First-principles data

## trigonal AgGaSeTe [No. 156], -1.6% uniaxial strain parallel to [0001]
GGA-PBE results
density of electronic states g(E) within roughly 0.2 eV on either side of the Fermi level: 0.358 states/eV per atom
average band velocity magnitude at EF: 6.293 10⁵ m/s

## tetragonal In3AsSb2 [No. 119]
PET-OMat-S (machine-learned potential) results
heat of formation: -0.14 eV atom⁻¹

## hexagonal Co6PtNi intermetallic [No. 187], +1.6% [0001] uniaxial strain, lateral dimensions fixed
SevenNet-l3i5 (machine-learned potential) results
energy relative to the unstrained structure: 3.370 meV per atom
axial stress under uniaxial loading (tensile positive): 5.753 GPa

## SrCeH6 [R-3m]
MACE-MPA-0 (machine-learned potential) results
heat of formation: -0.52 eV atom⁻¹